Simulation summary

crystal & space group & case & theory & remark & result \\
\hline
YbNiGe(1 0 1) surface & #62 & - & RPBE & - & carbon adsorption energy calculated with the RPBE functional 2.45 eV \\
B20 RuSi & - & - & RPBE & +2.19 eV and +1.76 eV on other faces & carbon adsorption energy calculated with the RPBE functional 2.61 eV \\
CaPt$_2$As(2 0 1) surface & #62 & - & RPBE & - & carbon adsorption energy calculated with the RPBE functional 2.82 eV \\
Co$_4$Ni$_4$IrCu$_3$(0001) surface & #164 & - & RPBE & - & carbon adsorption energy calculated with the RPBE functional 2.54 eV \\
TiSi$_{15}$C$_{16}$(1 1 0) surface & #217 & - & RPBE & - & carbon adsorption energy calculated with the RPBE functional 2.25 eV \\
Ba$_3$HfTi$_2$N$_6$(0 0 1) surface & #129 & - & RPBE & - & carbon adsorption energy calculated with the RPBE functional 2.88 eV \\
LaNi$_2$In$_2$(3 1 0) surface & #12 & - & RPBE & relaxed again to a volume 9% larger than its try's & carbon adsorption energy calculated with the RPBE functional 3.21 eV; oxygen adsorption energy calculated with the RPBE functional -0.66 eV; RPBE adsorption energy of C relative to that of O 3.86 eV \\
RuBe$_5$(1 1 1) surface & #216 & - & RPBE & - & carbon adsorption energy calculated with the RPBE functional 1.82 eV \\
ScPt4Zn3 & P4/mmm & (104) surface, slab: large & RPBE & - & carbon adsorption energy calculated with the RPBE functional 3.13 eV; oxygen adsorption energy calculated with the RPBE functional -1.45 eV; RPBE adsorption energy of C relative to that of O 4.58 eV \\
Ni$_{12}$In$_6$TaTe$_{12}$(0 1 0) surface & #2 & - & RPBE & - & carbon adsorption energy calculated with the RPBE functional 3.92 eV \\
LaBeGe(10$\bar{1}$2) surface & #194 & - & RPBE & - & carbon adsorption energy calculated with the RPBE functional 2.22 eV \\
ReMnB$_4$(0 0 1) surface & #51 & - & RPBE & - & carbon adsorption energy calculated with the RPBE functional 1.56 eV; oxygen adsorption energy calculated with the RPBE functional -0.33 eV; RPBE adsorption energy of C relative to that of O 1.89 eV \\
NiGe$_2$(1 1 0) surface & #64 & - & RPBE & - & carbon adsorption energy calculated with the RPBE functional 3.53 eV; CH$_3$ adsorption energy (RPBE) 0.64 eV; ΔE(*C) − ΔE(*CH$_3$) (GGA-RPBE) 2.89 eV \\
BaAc$_2$O$_4$(0 0 1) surface & #62 & - & RPBE & - & carbon adsorption energy calculated with the RPBE functional 4.64 eV \\
PrCoGe$_2$(1 3 1) surface & #63 & - & RPBE & - & carbon adsorption energy calculated with the RPBE functional 3.12 eV \\
Sr$_2$Ga$_3$Ge(1 1 1) surface & #69 & - & RPBE & - & carbon adsorption energy calculated with the RPBE functional 3.46 eV \\
ScNiGe(1 0 1) surface & #62 & - & RPBE & - & carbon adsorption energy calculated with the RPBE functional 2.28 eV \\
LiMgScNb$_6$O$_{11}$(2 0 1) surface & #11 & - & RPBE & - & carbon adsorption energy calculated with the RPBE functional 0.21 eV \\
LiMg2IrAg2 & P-3m1 & - & RPBE & +2.50 eV on another face & carbon adsorption energy calculated with the RPBE functional 3.19 eV \\
ReB$_3$(10$\bar{1}$0) surface & #187 & slab: large & RPBE & - & carbon adsorption energy calculated with the RPBE functional 1.51 eV; oxygen adsorption energy calculated with the RPBE functional -0.51 eV; RPBE adsorption energy of C relative to that of O 2.01 eV \\
ZrPtGa(11$\bar{2}$2) surface & #190 & - & RPBE & - & carbon adsorption energy calculated with the RPBE functional 2.02 eV \\
CdCu$_{4}$Ce & F-43m, #216 & (111) surface plane & RPBE & - & carbon adsorption energy calculated with the RPBE functional 2.61 eV \\
Ni$_2$GeSb(0 0 1) surface & #51 & - & RPBE & - & carbon adsorption energy calculated with the RPBE functional 3.67 eV; CH$_3$ adsorption energy (RPBE) 0.94 eV; ΔE(*C) − ΔE(*CH$_3$) (GGA-RPBE) 2.72 eV \\
Pt$_{19}$Ag$_6$Au$_5$B$_4$(0 0 1) surface & #6 & slab: large & RPBE & - & carbon adsorption energy calculated with the RPBE functional 3.75 eV; CH$_3$ adsorption energy (RPBE) 0.74 eV; ΔE(*C) − ΔE(*CH$_3$) (GGA-RPBE) 3.01 eV \\